Calculated properties

SiH4/amorphous SiO2 adsorption system, dried surface with strained, exposed silicon and 1.4 free OH per nm², 0.69 intact molecules per nm² by HSE06-D3//r2SCAN+rVV10 (remark: the same calculation in r2SCAN+rVV10 missed its lab check; one small patch, and a learned potential made the glass; the surface is metastable, as it has a lower form; at best metastable, as a reacted form is lower in r2SCAN+rVV10) -> electronic adsorption energy ΔE_ads, exothermic negative -0.33 eV